Calculated properties

- Al2GaInP4 (Cm): DFT (r2SCAN) m$_{e}$* 0.34 m0
- Na$_{3}$LiCl$_{3}$I (R3m, no. 160), biaxial ε$_{∥}$ = +2%, (0001) plane: DFT (PBEsol) m$_{e}$* 0.38 m0
- B$_{2}$NP (P-6m2, no. 187), at 2 GPa: r2SCAN+D3(BJ) m$_{e}$* 0.12 m0
- CsMgF3 (Pm-3m), -3% uniaxial strain along [111]: WC m$_{e}$* 0.43 m0